r2SCAN gives HfNbV4 (F-43m) a wavelength (dip in reflectance) of 740 nm and a reflectance (dip in reflectance) of 59 %.